triclinic CdK2Ge5S12 in P1 was studied in r2SCAN+rVV10, where its total magnetic moment per atom equals 0.00 μB per atom. Within r2SCAN+U+rVV10, triclinic CrCaB2O5 in P-1 is found to have a highest magnetic moment on any atom of 3.07 μB, a magnetic polarization J of 0.00 T and a lowest energy among non-FM spin configurations, referenced to FM of -20 meV per magnetic atom. rhombohedral magnesium metatitanate (MgTiO3) in R32 was studied in r2SCAN+U, where its total magnetic moment per atom equals 0.00 μB per atom. tetragonal Mn2CsAsS in P4/mmm was studied in r2SCAN+rVV10, where its calculated VBM–CBM gap equals 0.75 eV. hexagonal Zr3SbH in P63/mmc was studied in r²SCAN, where its highest magnetic moment on any atom equals 0.06 μB, its magnetic polarization J equals 0.07 T and its abs(P(E_F)) equals 3 %. CsMg4P3 in P4/mmm was studied in HSE06, where its calculated VBM–CBM gap equals 2.03 eV. tetragonal Cr4O5 in I-4m2 was studied in r²SCAN, where its highest magnetic moment on any atom equals 2.63 μB, its magnetic polarization J equals 0.00 T, its abs(P(E_F)) equals 0.0 % and its lowest energy among non-FM spin configurations, referenced to FM equals -140 meV per magnetic atom. La2MnGe6 in Amm2 was studied in r²SCAN, where its highest magnetic moment on any atom equals 3.27 μB, its magnetic polarization J equals 0.00 T, its abs(P(E_F)) equals 0.0 % and its lowest energy among non-FM spin configurations, referenced to FM equals -16 meV per magnetic atom.